Crystal, Space group, experiment, Method, Calculated band-gap energy [eV]
RbH2PO3S, Cm, -, HSE06, 5.88
In6N3PAs2, P31m, -, BLYP, 0.00
ordered In0.5Al0.5N, R-3m, "In0.5Al0.5N (alloy, wurtzite, P63mc): optical gap = 2.56 eV (film, sputtered on sapphire, degenerate n-type 10^20-10^21 cm-3, Burstein-Moss shifted)", GGA-PBEsol, 1.95
TlIn3Br4, Cmmm, -, DD-RSH-CAM, 2.09